First-principles data

a CuInP2S6-type monolayer of CuBiP2S6, uniform polarization reversal at fixed lattice, starting with the dipole pointing up, s is the path length over all atoms; r2SCAN+rVV10 (remark: not checked against measurements); height of the mobile cation above the mid-plane of the layer at s = 0.3 Å 1.11 angstrom; height of the mobile cation above the mid-plane of the layer at s = 0.69 Å 0.78 angstrom; height of the mobile cation above the mid-plane of the layer at s = 0.99 Å 0.55 angstrom; height of the mobile cation above the mid-plane of the layer at s = 1.39 Å 0.33 angstrom; height of the mobile cation above the mid-plane of the layer at s = 1.73 Å 0.18 angstrom; height of the mobile cation above the mid-plane of the layer at s = 2.01 Å 0.00 angstrom